a free-standing (11-20) film of 12 cation layers cut from hexagonal (P-3m1) La2O3, indexed on a 3.9 × 3.9 × 6.1 Å cell, bare by r²SCAN+rVV10 (remark: not checked against measurements; the k-mesh can miss a band edge) => ionisation energy (mean of both faces) 4.08 eV, electron affinity (mean of both faces) 0.91 eV, calculated band gap (counting any surface states) 3.17 eV
free-standing ZrO₂ slab (parent phase: monoclinic P21/c, orientation: (010), cation layers: 6), with 2 H2O taken up on each face per 27 Å² cell by r²SCAN+rVV10 (remark: not checked against measurements; sensitive to the arrangement of H; the k-mesh can miss a band edge) => ionisation energy (mean of both faces) 6.13 eV, electron affinity (mean of both faces) 1.87 eV